Calculated properties

| Formula | Symmetry | System | Theory | Result |
|---|---|---|---|---|
| Th(CN2)2 | I4/mmm | gap: own, wavelength: 589, thickness: 500 | r²SCAN with independent particles and r²SCAN's gap, where absorption reaches 1 per μm | photon energy at which absorption reaches 1 per μm 3.56 eV |
| scandium fluoride | Pm-3m | - | r²SCAN | static dielectric constant 7.4 |